Simulation summary

Formula; Space group; Functional; Remark; Mixing enthalpy with respect to Cmcm SrNiSi2 and Cmcm SrNiSn2 [meV atom⁻¹]
Sr2Ni2SnSi3; Cm, No. 8; SOGGA11; doubtful: it includes the strain energy of another functional's geometry; 26.19